Computed values

DFT (r2SCAN) gives Na3MoN3 (sodium molybdenum nitride) (Cc, No. 9) a volume of 15.0 Å³ per atom.
r²SCAN+rVV10 predicts that ZrNiAl (P-62m) has a surface energy of the most stable facet and termination of 2.27 J/m2 and a work function of the most stable termination of the lowest-energy surface of 3.80 eV.
a search for surface states (r²SCAN) gives Ag2BeSnS4 (silver beryllium tin sulfide) (I-4, No. 82) (remark: a learned potential puts a cut that couldn't be used 0.17 J/m² lower) a computed extent of unoccupied surface states into the band gap of 0.00 eV.
r²SCAN+rVV10 gives Ga4SnSb2Te (I-42m) a computed smallest valence-to-conduction band separation at the same k-point of 0.46 eV.